Formula; Space group; Functional; Result
NaZr2S3Cl3; P31m; r²SCAN+rVV10; "ρ 3.06 g cm⁻³; ΔE vs. competing phases 87 meV/atom; E_coh 4.82 eV atom⁻¹"
MoGaB; Cmcm, no. 63; PBEsol, quasi-harmonic to first order; "direction-averaged linear CTE at room temperature from PBEsol 8.2 ×10⁻⁶ K⁻¹; PBEsol mean coefficient of linear thermal expansion (CLTE) between 300 and 1000 K 9.3 ×10⁻⁶ K⁻¹; average Grüneisen parameter at room temperature (PBEsol) 1.84; thermal pressure coefficient αK_T at room temperature (PBEsol) 5.39 MPa/K"